Simulation summary

r²SCAN gives titanium impurity at the (10-12)[1-210] symmetric tilt boundary in hexagonal close-packed ruthenium (substitutional at the most open Ru site, one solute per 0.69 nm²) (remark: this method missed its lab check) a segregation energy from a substitutional site in bulk Ru (negative if bound) of -0.38 eV.